Simulation summary

scalar-relativistic r²SCAN run on an isolated pair of neutral Cr and Re atoms, lowest electronic state found, relative to the separate atoms (remark: not checked against measurements) finished: interaction energy (0.7 Å apart) = 674.6 eV, interaction energy (0.8 Å apart) = 376.0 eV, interaction energy (0.9 Å apart) = 214.4 eV
DD-PBE0 run on N on O's site in amorphous Ga2O3, at an O site originally bonded to Ga at 1.83 Å, Ga at 1.90 Å, Ga at 1.93 Å, Fermi level at the conduction band minimum, against ½N2 and ½O2 (remark: a learned potential made the glass; not checked against measurements, and a related check on crystals missed; one site in one model) finished: formation energy (charge +1) = 6.87 eV, formation energy (charge -1) = 2.70 eV
RPBE//rev-vdW-DF2 run on Ti(CH3CH(CH3)OH)(CH3CH(CH3)O)N adsorbed on N/Ti-terminated TiN(100) (remark: the same calculation in rev-vdW-DF2 missed its lab check) finished: formation energy (against Ti(s), CH4(g), H2O(g), NH3(g) and H2(g)) = 4.21 eV
DFT-r2SCAN run on rocksalt yttrium monosulfide (#225) (remark: not checked against measurements) finished: product ρλ of resistivity and mean free path (constant mean free path) = 10.0 ×10⁻¹⁶ Ω m²
PBEsol (partly with r²SCAN force constants) + T-matrix and Boltzmann transport run on c-boron arsenide, silicon at an interstitial site (Siᵢ), q = +2, defect density 1×10²⁰ cm⁻³, without phonon-carrier scattering (remark: the same calculation in r2SCAN missed its lab check on dopants that give free carriers; from a small supercell, whose images affect the defect strongly) finished: reduction of the lattice thermal conductivity at 300 K = 89 %, added thermal resistivity at 300 K = 6.7 m K/kW
rev-vdW-DF2//r²SCAN+rVV10 run on amorphous TiO₂ film surface with an areal OH density of 4.1/nm², reaction O-H* + Hf(NMe2)4 → O-Hf(NMe2)3* + HNMe2 (Hf(NMe2)4 = tetrakis(dimethylamido)hafnium) at a full inhibitor layer of pyridine (bound by pyridine + H* → C5H6N*; 1.4 per nm²), in-plane cell area 1.46 nm² (remark: not checked against measurements; includes a rearrangement of the surface; one patch of a glass that a learned potential made; the reference layer relaxed to a lower form) finished: reaction energy (from the separated reactants to the adsorbed products) = -1.93 eV, reaction energy (from the separated reactants to the separated products) = -1.29 eV
ωB97X-D3(BJ) run on gaseous GeOCl⁺, singlet, cation of: chlorooxogermanium finished: Hirshfeld charge on the Ge atom = 0.99 e, Hirshfeld charge on the O atom = -0.21 e, Hirshfeld charge on the Cl atom = 0.22 e
scalar-relativistic Hartree-Fock run on isolated neutral Li–V diatomic system, lowest state found, E(AB) − E(A) − E(B) (remark: not checked against measurements) finished: interaction energy (0.7 Å apart) = 73.53 eV, interaction energy (0.8 Å apart) = 47.47 eV, interaction energy (0.9 Å apart) = 30.93 eV, interaction energy (1 Å apart) = 20.53 eV, interaction energy (1.1 Å apart) = 13.88 eV, interaction energy (1.2 Å apart) = 9.836 eV